Sn$_3$Ge$_8$Si$_3$ [P1, #1], In-on-Si substitution (In$_\text{Si}$) (next to 4 Ge), substitution level 1/6 by SevenNet-0 (machine-learned potential) => substitution energy E$_{sub}$ 0.3 eV
Mn$_2$Rh$_3$Ge, (010) surface slab, ≈13-Å-thick layer with the outermost Mn substituted by Cr, indices in the ordered crystal's lattice basis by HSE06 => total magnetic moment per atom 1.5 μB per atom
Pd$_8$SnSb$_2$ [C2/m, #12], (100) slab, t$_{film}$ = 13.8 Å by r²SCAN => density of states N(E) averaged over approximately E$_F$ ± 0.2 eV 0.407 states/eV per atom
Zr$_2$NbPd [P4/mmm, #123], (110) slab, t$_{film}$ = 4.7 Å by r²SCAN => work function Φ 3.8 eV
Ba$_6$Pt$_2$PdAu [R3, #146], neutral Pd interstitial (Pd$_\text{i}$), calculated in a cell of 30 atoms by HSE06 => density of states N(E) averaged over approximately E$_F$ ± 0.4 eV 0.482 states/eV per atom
VGaO2, (11-20) film, about 8 Å thick (on the ordered crystal's own axes), with In for the outermost Ga by r²SCAN (remark: doubtful: the cells may be in different spin or electronic states, so their differences needn't come from the stated change) => density of states N(E) averaged over approximately E$_F$ ± 0.2 eV 0.325 states/eV per atom
MoTe$_2$ [P-6m2, #187], 2D slab, 4 monolayers by r2SCAN+rVV10 => ionization potential (IP) 5.0 eV [expt.: MoTe2 (P63/mmc): ionisation energy 4.9 eV ((0001) face, photoemission)]
reidite (ZrSiO$_4$), B-on-Si substitution (B$_\text{Si}$), substitution level 1/10 by DSH => computed width of the largest electronic gap close to E$_F$ 4.877 eV, computed energy gap between occupied and unoccupied states 1.492 eV, total magnetization of the cell 1 μB, maximum local spin moment 0.244 μB [expt.: undoped ZrSiO4 (phase not stated): band gap 6.5 eV (approximate)]
ordered In$_{0.8}$Ga$_{0.2}$As [I-4m2, #119], (100) slab, t$_{film}$ = 8.5 Å by HSE06 => conduction band minimum below the vacuum level 3.8 eV
ZnAl$_3$ [C2/m, #12] by HSE06 => computed bandgap energy 0.0 eV
ordered In$_{0.25}$Al$_{0.75}$P$_{0.75}$Sb$_{0.25}$ [R3m, #160], neutral In vacancy (V$_\text{In}$), vs. pure elements, 32 atoms/cell by AM05 (remark: doubtful: it includes the strain energy of another functional's geometry) => E$_f$ 3.6 eV
Ti$_2$NbAl$_5$ [I4/mmm, #139], Ga-on-Al substitution (Ga$_\text{Al}$) (next to 8 Al and 4 Nb), substitution level 1/25 by PET-OMat-S (machine-learned potential) => substitution energy E$_{sub}$ 0.1 eV
calcium-intercalated graphite (CaC$_6$), (10-10) slab, t$_{film}$ = 6.2 Å by HSE06 (remark: doubtful: it includes the strain energy of another functional's geometry) => surface energy σ 2.7 J m-2
BaGeAs [P-6m2], (11-20) surface, 9.2 Å film by LDA => work function Φ 3.4 eV
InGaZnO$_4$ [R3m, #160], Fe-on-Zn substitution (Fe$_\text{Zn}$), substitution level 1/4 by GGA-PBEsol => substitution energy E$_{sub}$ 1.4 eV
TaRhCoZn [I-4m2, #119], (100) slab, t$_{film}$ = 4.0 Å by LDA => work function Φ 4.6 eV